With r2SCAN, we obtain for substitutional B on the Ge site with added H near the GeO2/Ge(001) interface (3.6 Å into the Ge from interface 1) (remark: one site in one model; not checked against measurements) a defect binding energy (positive if binding is favorable) relative to H_i placed 6.3 Å inside the Ge, with the Fermi energy at the VBM of Ge of 1.00 eV, a binding energy with respect to the hydrogen interstitial 6.3 Å deep in the germanium (positive when bound) for a Fermi level in the middle of the germanium band gap of 1.00 eV and a BE vs. interstitial H at depth 6.3 Å in Ge (E_F at Ge CB edge, positive = bound) of 0.81 eV.